Computed values

SnCd₁₅Ge₁₆N₃₂ in P1, No. 1, temperature: 300, carriers: holes, doping: 19 by r2SCAN meta-GGA → ratio of the best axis's peak power factor with holes at 300 K by AMSET to the worst axis's at that doping 1.2, peak figure of merit with holes at 300 K for an assumed lattice 0.31, holes' deformation potential 2.7 eV, electronic permittivity, as AMSET was given it 7.6, static permittivity, as AMSET was given it 13.8